DFT results

1. HfZr2SiO8 [I-4]: WC hole effective mass (harmonic mean over directions) 2.173 m0